First-principles data

α-Al2O3, oxygen–germanium complex (O(i)–Ge(Al)), charge 0, spin 1/2, about C1 symmetry, nucleus: Al with 7 O at 1.87 to 2.12 Å, 2.01 Å from the atom with the most spin by hybrid DFT (HSE06) (remark: this charge is never the stable one; the isotropic part lacks core polarization) => aluminum-27 A-tensor principal value closest to zero -27.3 MHz, intermediate-magnitude principal value of the ²⁷Al hyperfine tensor -28.2 MHz, largest-magnitude principal component of A(²⁷Al) -30.0 MHz
2H-AlN, titanium–gallium complex (Ti(Al)–Ga(Al)), charge 0, spin 1/2, about C1 symmetry, nucleus: Al with 4 N at 1.86 to 1.90 Å, 3.17 Å from the atom with the most spin by hybrid DFT (HSE06) (remark: the isotropic part lacks core polarization) => aluminum-27 A-tensor principal value closest to zero 13.4 MHz, intermediate-magnitude principal value of the ²⁷Al hyperfine tensor 14.0 MHz, largest-magnitude principal component of A(²⁷Al) 17.2 MHz
monoclinic ZrO2 (P2_1/c), lanthanum–aluminum complex (La(Zr)–Al(Zr)), charge -1, spin 1/2, about C1 symmetry, nucleus: Al with 6 O at 1.86 to 2.16 Å, part of the defect, 1.88 Å from the atom with the most spin by hybrid DFT (HSE06) (remark: this charge is never the stable one; the isotropic part lacks core polarization) => aluminum-27 A-tensor principal value closest to zero -10.9 MHz, intermediate-magnitude principal value of the ²⁷Al hyperfine tensor -13.1 MHz, largest-magnitude principal component of A(²⁷Al) -13.7 MHz